Computed values

[r²SCAN+U] Cr2Rb4I7Br2 (Cmm2, #35) (remark: the magnetic order is undecided): net spin moment = 0.0 μB/atom